Compound; Space group; Case; Method; Result
CdGa2HfO6; P-3m1; (10-10) surface, 5.9 Å film; PBEsol; calculated smallest direct gap 1.603 eV
Nb2Ni3; C2/m; -; HSE06; density of states within about 0.4 eV of the Fermi level 0.651 states/eV per atom
Ti3CoS6(11-20) slab; R-3; 5.7 Å thick film; PBEsol; surface energy 0.85 J/m2
TiRhCoZn; F-43m; (110) surface, 8.3 Å film; PBEsol; density of states within about 0.2 eV of the Fermi level 0.603 states/eV per atom